{"formula": "Sr2LaTaO6", "sg": "P21/c", "case": "neutral Ta-on-La antisite, 40-atom cell, from the pure elements", "xc": "SevenNet-l3i5 (machine-learned potential)", "formation energy [eV]": 3.5}
{"formula": "AuIrSr₄(101) surface", "sg": "P4/mmm", "case": "d_slab = 8.5 Å", "xc": "DFT (LDA)", "remark": "doubtful: it includes the strain energy of another functional's geometry", "surface energy [J/m2]": 0.7}